[optB88-vdW on rev-vdW-DF2 geometries] bare α-Al2O3(0001), ordered monolayer of the phosphonic acid C11H25O4P (R-PO(OH)2 → RPO3H* + H*, R = 11-hydroxyundecyl, H* on a surface anion), 2.56 molecules per nm², 1 per cell (remark: not checked against measurements; protons moved, so the layer isn't quite the equation's product; includes a rearrangement of the surface): SAM formation energy per molecule vs the unfunctionalized surface and gas-phase precursor (negative if exothermic) = -5.65 eV
[r2SCAN+rVV10 on rev-vdW-DF2 geometries] bare W(110), ordered monolayer of the thiol C11H24S (R-SH → RS* + ½ H2, R = undecyl), 4.04 molecules per nm², 2 per cell (remark: not checked against measurements): SAM formation energy per molecule vs the unfunctionalized surface and gas-phase precursor (negative if exothermic) = -3.39 eV, work function of the bare surface = 5.02 eV
[optB88-vdW on rev-vdW-DF2 geometries] clean monoclinic HfO2(-111), ordered monolayer of the phosphonic acid C10H6F17O3P (R-PO(OH)2 → RPO3H* + H*, R = 1H,1H,2H,2H-perfluorodecyl, H* on a surface anion), 1-molecule cell, 2.29 molecules/nm² (remark: not checked against measurements; protons moved, so the layer isn't quite the equation's product): SAM formation energy per molecule vs the unfunctionalized surface and gas-phase precursor (negative if exothermic) = -4.80 eV
[optB88-vdW on rev-vdW-DF2 geometries] anatase-type TiO2 with a clean exposed (101) plane, ordered monolayer of the carboxylic acid C11H5F17O2 (R-COOH → RCOO* + H*, R = 1H,1H,2H,2H-perfluorodecyl, H* on a surface anion), 2-molecule cell, 3.45 molecules/nm² (remark: not checked against measurements): SAM formation energy per molecule vs the unfunctionalized surface and gas-phase precursor (negative if exothermic) = -2.49 eV
[BEEF-vdW on rev-vdW-DF2 geometries] bare (100)-oriented copper surface, ordered monolayer of the carboxylic acid C13H26O2 (R-COOH → RCOO* + ½ H2, R = dodecyl), 2-molecule cell, 4.51 molecules/nm² (remark: not checked against measurements): SAM formation energy per molecule vs the unfunctionalized surface and gas-phase precursor (negative if exothermic) = -1.54 eV, work function of the bare surface = 4.73 eV
[rev-vdW-DF2] bare (110)-oriented molybdenum surface, ordered monolayer of the carboxylic acid C11H5F17O2 (R-COOH → RCOO* + ½ H2, R = 1H,1H,2H,2H-perfluorodecyl), 1-molecule cell, 2.38 molecules/nm² (remark: not checked against measurements; a carboxylate has bent over, and binds through its carbon too): SAM formation energy per molecule vs the unfunctionalized surface and gas-phase precursor (negative if exothermic) = -3.01 eV, area-normalised energy of reaction between the uncoated substrate and the vapour (negative when exothermic) = -7.2 eV/nm²